Computed values

Formula, Symmetry, Case, Theory, Remark, Result
MgCdZnSe3, P3m1, "P substituting for Se (next to 1 Cd and 3 Mg), 1 in 12", HSE06, doubtful, net spin moment of the cell 1 μB
Bi2Se3O10, "C2/c, #15", "nickel-for-selenium substitution (Ni_Se) (3-fold site), 1 out of 6", LDA, -, net spin moment of the cell 4 μB; largest spin moment on one atom 1.738 μB
V2Pt2S3Se5, "Cm, #8", "chlorine-for-sulfur substitution (Cl_S) (site 2 of 3), 1 out of 6", r²SCAN+D3(BJ), -, net spin moment of the cell 4.977 μB; largest spin moment on one atom 1.878 μB
CdMg4ZnO6, "Cm, #8", "neutral vacancy on the magnesium sublattice (V_Mg) (site 1 of 4), supercell size: 36 atoms", LDA, -, net spin moment of the cell 2 μB; largest spin moment on one atom 0.422 μB
PbSe2, "I4/mcm, #140", "vanadium-for-lead substitution, 12.5% V substitution", r2SCAN, -, net spin moment of the cell 3 μB; largest spin moment on one atom 2.557 μB
PbC4O4, I41/amd, "neutral O interstitial, 36-atom cell", PBEsol, -, net spin moment of the cell 2 μB; largest spin moment on one atom 1.320 μB
MgVO3, Cmcm, "Sc substituting for V, 1 in 8", r²SCAN+rVV10, -, net spin moment of the cell 6 μB; largest spin moment on one atom 0.774 μB
Cd3ZnSn2O8, "Imm2, #44", "aluminum-for-tin substitution (Al_Sn), 1 out of 4", HSE12s, doubtful, net spin moment of the cell 1 μB
cubic AlAs, -, "tin-for-aluminum substitution (Sn_Al), 25% Sn substitution", PBEsol, doubtful, net spin moment of the cell 0.118 μB; largest spin moment on one atom 0.021 μB
YWN3, "R3c, #161", "neutral yttrium antisite on the tungsten site (Y_W), supercell size: 40 atoms", r2SCAN, -, net spin moment of the cell 3 μB; largest spin moment on one atom 0.389 μB
ZrS3, "P21/m, #11", "copper-for-sulfur substitution (Cu_S) (site 1 of 3), 1 out of 24", rVV10, doubtful, net spin moment of the cell 0.333 μB; largest spin moment on one atom 0.032 μB
LaFe2Si, "R3m, #160", "neutral silicon antisite on the iron site (Si_Fe) (site 1 of 2), supercell size: 32 atoms", MGGAC, doubtful, net spin moment of the cell 29.95 μB